Simulation summary

The Tc(Zr) defect in monoclinic zirconia (P21/c, no. 14) (net spin 2 μB at charge -3 and 1 μB at charge -4, in a metastable form at charge -3) was studied in r2SCAN (remark: one charge is never the lowest (negative U); one vibration describes it poorly; from an extrapolated curve; such values missed their lab check), where its Huang–Rhys factor S for relaxation in charge state -4 from the geometry of charge state -3 equals 50.